formula, symmetry, case, theory, result
diamond-cubic Ge, -, "H interstitial adjacent to a substitutional N dopant (H_i–N_Ge), at the measured lattice, charge 0, C3v symmetry", HSE06, "bond length H-N (at the defect, 64-site cell, one k-point) 1.052 Å"
beta-Si3N4, -, "H interstitial adjacent to a Ti dopant on a Si site (H_i–Ti_Si), charge 0, Cs symmetry", RPBE at r2SCAN's lattice, bond length H-N (at the defect) 1.035 Å
wurtzite GaN, P63mc, "Al on Ga's site next to interstitial H, charge +1, Cs symmetry", PBEsol at r2SCAN's lattice, bond length H-N (at the defect) 1.024 Å; mean distance from Al to 4 N neighbours (for the defect's Al) 1.893 Å
h-BN, No. 194, "H interstitial adjacent to a missing B atom (H_i–v_B), at the measured lattice, charge 0, Cs symmetry", RPBE, bond length H-N (at the defect) 1.025 Å; distance H···N (to the nearest acceptor that the defect's H faces) 1.978 Å